DFT results

Formula	Space group	Case	Theory	Remark	Result
monoclinic HfZr<sub>2</sub>NiSi<sub>4</sub>	Pm, no. 6	-0.75% biaxial strain in the (010) plane	MACE-MPA-0 (machine-learned potential)	-	strain energy per atom 1.255 meV/atom; average in-plane stress (tensile positive) -1.653 GPa
monoclinic Nb<sub>2</sub>SeS	Cm, no. 8	-2% biaxial strain in the (001) plane	PET-MAD-S 1.6 (machine-learned potential)	-	strain energy per atom 11.08 meV/atom; average in-plane stress (tensile positive) -5.357 GPa
ReB3	R-3m	+3% biaxial strain in the (0001) plane	r2SCAN meta-GGA	doubtful	strain energy per atom 25.30 meV/atom
Mg2GeSe4	Fd-3m	+1.5% biaxial strain in the (001) plane, other dimensions held	r2SCAN meta-GGA	-	strain energy per atom 4.173 meV/atom; average in-plane stress (tensile positive) 1.930 GPa